Simulation summary

When Cu substituting for Si in zincblende Si$_{0.5}$Ge$_{0.5}$ (an ordered alloy, charge -3, atom: Ge with 1 Cu at 2.29 Å and 3 Si at 2.39 Å, 2.3 Å from the defect) is calculated with r2SCAN ΔSCF (remark: such values missed their lab check; one k-point can split like atoms by about 0.3 eV), the core-level Ge 2p binding-energy shift (relative to the perfect crystal) is -1.57 eV, the initial-state part of the Ge 2p shift (relative to the perfect crystal) is -1.55 eV and the final-state (screening) part of the Ge 2p shift (relative to the perfect crystal) is -0.02 eV. We ran PBEsol ΔSCF on HSE06 geometries on a Ge atom (bonded to 2 Si at 2.40 to 2.55 Å and 1 Ge at 2.46 Å; 2.0 Å from the defect's centre; 6.3 Å into the Si0.5Ge0.5 from the interface) at a Ge vacancy (charge 0; 4.9 Å into the Si0.5Ge0.5 from the interface) in a stack of Si$_{0.5}$Ge$_{0.5}$ grown pseudomorphically on Si(001) (remark: atoms' shifts narrowly missed their lab check; one small model of the interface) and found that its core-level Ge 2p binding-energy shift (relative to the mean line inside the Si0.5Ge0.5 without the defect) is -0.19 eV, its initial-state part of the Ge 2p shift (relative to the mean line inside the Si0.5Ge0.5 without the defect) is 0.04 eV and its final-state (screening) part of the Ge 2p shift (relative to the mean line inside the Si0.5Ge0.5 without the defect) is -0.23 eV. When Au on Ge's site in diamond-cubic Ge in Fd-3m (at the measured lattice, charge -1, atom: Ge with 3 Ge at 2.41 to 2.47 Å and 1 Au at 2.45 Å, 2.5 Å from the defect) is calculated with r2SCAN ΔSCF (remark: such values missed their lab check; the ground state's spin is unsure; one k-point can split like atoms by about 0.3 eV; less sure, as charge may have moved towards the hole), the core-level Ge 2p binding-energy shift (relative to the perfect crystal) is -0.44 eV and the final-state (screening) part of the Ge 2p shift (relative to the perfect crystal) is -0.18 eV. When F substituting for O adjacent to Ge substituting for Ga in β-Ga$_2$O$_3$ in C2/m (charge 0, on the O site with 3 Ga at 1.84 to 1.94 Å and the Ga site with 4 O at 1.84 to 1.87 Å, atom: Ge with 3 O at 1.84 to 1.91 Å and 1 Ga at 2.60 Å, part of the defect) is calculated with r2SCAN ΔSCF (remark: such values missed their lab check), the core-level Ge 2p binding-energy shift (relative to Ge on Ga's site at charge +1) is -1.87 eV, the initial-state part of the Ge 2p shift (relative to Ge on Ga's site at charge +1) is -1.50 eV and the final-state (screening) part of the Ge 2p shift (relative to Ge on Ga's site at charge +1) is -0.37 eV. We ran PBEsol ΔSCF on r2SCAN geometries on Be at a substitutional site adjacent to Ge at a substitutional site in C in Fd$\bar{3}$m (charge 0, atom: Ge with 6 C at 1.83 to 2.33 Å and 1 Be at 1.98 Å, part of the defect) (remark: such values missed their lab check; one k-point can split like atoms by about 0.3 eV) and found that its core-level Ge 2p binding-energy shift (relative to Ge on C's site at charge 0) is 0.35 eV. When Be substituting for Ga adjacent to Ge substituting for Ga in wurtzite GaN (charge 0, atom: Ge with 4 N at 1.86 to 1.91 Å, part of the defect) is calculated with HSE06 ΔSCF on r2SCAN geometries (remark: such values missed their lab check), the core-level Ge 2p binding-energy shift (relative to Ge on Ga's site at charge +1) is -0.51 eV. We ran HSE06 ΔSCF on a Ge atom (bonded to 1 F at 1.72 Å, 1 O at 1.85 Å and 2 Ge at 2.46 to 2.50 Å; bonded to the added F; 0.6 Å into the Ge from the interface) at a Ge dangling bond (backed by two Ge and one O) with added F (charge 0; 0.2 Å into the amorphous HfO2 from the interface) in a stack of HfO2 on Ge(001) (remark: atoms' shifts narrowly missed their lab check; one small model of the interface) and found that its core-level Ge 2p binding-energy shift (relative to the mean line inside the Ge without the defect) is 1.38 eV. We ran r2SCAN ΔSCF on Ge substituting for Al adjacent to Hf substituting for Al in 2H-AlN (charge 0, atom: Ge with 3 N at 1.97 to 1.98 Å, part of the defect) (remark: such values missed their lab check) and found that its core-level Ge 2p binding-energy shift (relative to Ge on Al's site at charge +1) is -1.80 eV, its initial-state part of the Ge 2p shift (relative to Ge on Al's site at charge +1) is -1.53 eV and its final-state (screening) part of the Ge 2p shift (relative to Ge on Al's site at charge +1) is -0.27 eV. We ran r2SCAN ΔSCF on HSE06 geometries on a Ge atom (bonded to 1 O at 1.80 Å and 2 Ge at 2.59 to 2.62 Å; 0.0 Å from the defect's centre; 0.3 Å into the Ge from the interface) at a Ge dangling bond (backed by two Ge and one O) (charge -1; 0.3 Å into the Ge from the interface) in a stack of GeO$_2$/Ge(001) (remark: atoms' shifts narrowly missed their lab check; one small model of the interface) and found that its core-level Ge 2p binding-energy shift (relative to the same atom without the defect) is -1.03 eV. When N substituting for O adjacent to P substituting for Ge in α-quartz GeO$_2$ (charge 0, atom: Ge with 1 N at 1.76 Å and 3 O at 1.77 to 1.78 Å, 1.8 Å from the defect) is calculated with r2SCAN ΔSCF (remark: such values missed their lab check), the core-level Ge 2p binding-energy shift (relative to the perfect crystal) is -0.62 eV, the initial-state part of the Ge 2p shift (relative to the perfect crystal) is -0.50 eV and the final-state (screening) part of the Ge 2p shift (relative to the perfect crystal) is -0.12 eV.